First-principles data

With B3LYP-D4/C-PCM with 12 explicit outer waters, we obtain for [Fe(H3SiO4)(H2O)5]⁺ in aqueous solution (octahedral, quintet, ligand bound by 1 O, protonated at O ×3; ligand, in any protonation state: silicate) a mean Fe–O_ligand bond distance of 1.984 Å, a mean bond length ⟨Fe–Ow⟩ of 2.226 Å, a H-bond count with outer waters (solute as donor) of 11 and a number of H-bonds accepted from outer-shell waters of 6.

Calculations on [Fe(NO3)2(H2O)4]⁺ in aqueous solution (octahedral, sextet, ligand bound by 2 O; ligand, in any protonation state: nitrate) with B3LYP-D4/C-PCM with 12 explicit outer waters yield a mean Fe–O_ligand bond distance of 2.066 Å, a mean bond length ⟨Fe–Ow⟩ of 2.021 Å, a H-bond count with outer waters (solute as donor) of 7 and a number of H-bonds accepted from outer-shell waters of 4.